low cristobalite (O2Si), (001) surface plane, film 5.3 angstroms in thickness
functional: PBE
electron affinity (EA): 4.58 eV
experiment: O2Si (phase not stated): electron affinity 0.9 eV

ZnTe (space group F-43m), (110) surface, 6.5 Å film
functional: PBE
electron affinity (EA): 3.56 eV
experiment: ZnTe (cubic, F-43m): electron affinity 3.53 eV (298 K)

Ga2S3 (space group Imm2), (100) surface, 7.3 Å film
functional: LDA
electron affinity (EA): 4.32 eV

(11-20) AlAs3Ga2 surface (space group P3m1), film 8.0 angstroms in thickness
functional: PBEsol
electron affinity (EA): 4.16 eV

(110) sphalerite-type CdSe surface, film 4.3 angstroms in thickness
functional: LDA
electron affinity (EA): 3.96 eV
experiment: CdSe (wurtzite, P63mc): electron affinity 4.95 eV (300 K)

(11-20) AlGaInP3 surface (space group P3m1), film 8.0 angstroms in thickness
functional: r²SCAN
electron affinity (EA): 4.02 eV

GeSe2, neutral V_Ge in a sheet, 36-atom simulation cell
functional: PBE+D3(BJ)
electron affinity (EA): 4.65 eV

InTe, sheet
functional: r²SCAN
electron affinity (EA): 3.77 eV

(11-20) AlBP2 surface (space group P3m1), film 13.9 angstroms in thickness
functional: HSE06@PBE
electron affinity (EA): 3.80 eV

(010) ordered Ga0.25Al0.75As surface (space group Cm), film 9.9 angstroms in thickness
functional: HSE06@PBE
electron affinity (EA): 3.65 eV

CdI2-type Br2Mg, sheet, 3 ML
functional: HSE06@PBE
electron affinity (EA): 2.31 eV

In2AsP (space group P3m1), (11-20) surface, 6.3 Å film
functional: PBE0@PBE
electron affinity (EA): 3.65 eV

PtSSe (space group P21/m), sheet, 2 layers
functional: rev-vdW-DF2
electron affinity (EA): 4.75 eV

ordered AsSbSe0.5TeS1.5, sheet
functional: PBEsol+D3(BJ)
remark: doubtful
electron affinity (EA): 5.03 eV

In6Se5S (space group Cm), sheet, 2 layers
functional: PBE+D3(BJ)
remark: doubtful
electron affinity (EA): 4.52 eV

(010) ordered LiCl0.75Br0.25 surface (space group C2/m), film 9.1 angstroms in thickness
functional: r²SCAN
electron affinity (EA): 1.19 eV

GaS, Cd_Ga in a sheet, substitution level 1/18
functional: PBE0@PBE
remark: doubtful
electron affinity (EA): 5.42 eV

ordered In0.5Ga0.5Se (space group Pm), sheet, 2 ML
functional: r2SCAN+D4
electron affinity (EA): 4.21 eV

(11-20) ordered In0.5Al0.5N surface (space group P3m1), film 9.9 angstroms in thickness
functional: HSE06@PBE
electron affinity (EA): 4.00 eV

(100) S2Zr surface (space group Pca2_1), film 6.4 angstroms in thickness
functional: r²SCAN
electron affinity (EA): 3.07 eV

(100) B4C4CaPb surface (space group I422), film 8.1 angstroms in thickness
functional: PBE
electron affinity (EA): 4.01 eV

(11-20) Pb2S2SeSn surface (space group P3m1), film 6.4 angstroms in thickness
functional: HSE06@PBE
electron affinity (EA): 3.78 eV

(100) ordered In0.8Ga0.2As surface (space group Imm2), film 8.6 angstroms in thickness
functional: RPBE
electron affinity (EA): 3.94 eV

(010) ordered Ta0.5Nb0.5As0.5P0.5 surface (space group Imm2), film 3.4 angstroms in thickness
functional: PBE
electron affinity (EA): 4.75 eV